DFT results

GGA-PBEsol gives ordered Ga₂SiTe₀.₅Se₀.₅ [I4̄, tetragonal] a cell volume per atom of 25 Å³ per atom.

MACE-MPA-0+D3(BJ) (machine-learned potential) predicts that Ag₂ZnSnSe₃Te [Cm, monoclinic] has a cell volume per atom of 27 Å³ per atom.

r²SCAN predicts that ordered RhSbSe₀.₂₅S₀.₇₅ [R3, rhombohedral] has a cell volume per atom of 19 Å³ per atom.

r²SCAN predicts that Co3Rh2PtNi2 [Cm] has a cell volume per atom of 12 Å³ per atom.